First-principles data

At the GGA-PBEsol level, tetragonal CuNa4KO2Se in P4/mmm, no. 123 shows an elastic Debye temperature of 302.1 K.
According to GGA-PBEsol, tetragonal Al2GaSc2N5 in I-4m2, no. 119 has an elastic Debye temperature of 579.7 K.
At the GGA-PBEsol level, tetragonal CuMoZr2 in P4/mmm, no. 123 shows an elastic Debye temperature of 300.6 K.
At the GGA-PBEsol level, tetragonal Au2RhY in I4/mmm, no. 139 shows an elastic Debye temperature of 262.9 K.
At the PET-OMAD-S (machine-learned potential) level, oP10-chromium tetraboride shows an elastic Debye temperature of 1267 K.
At the LDA+SOC level, trigonal Ta2LiNaS4 in P-3m1, no. 164 shows an elastic Debye temperature of 402.0 K.
At the GGA-PBEsol level, TaRhRu2 in I-4m2 shows an elastic Debye temperature of 443.2 K.
According to HSE06 hybrid DFT, Nb3WB4 in Cm has an elastic Debye temperature of 725.1 K.
According to MACE-MPA-0 (machine-learned potential), Zn2Sn2PAs3 in C2 has an elastic Debye temperature of 259.4 K.
At the GGA-PBEsol level, HfPd2Au in I4/mmm shows an elastic Debye temperature of 304.7 K.
At the GGA-PBEsol level, BaIrPdO6 in P312 shows an elastic Debye temperature of 306.5 K.
According to rev-vdW-DF2, rhombohedral zinc silicon nitride in R3m, no. 160 has an elastic Debye temperature of 662.5 K.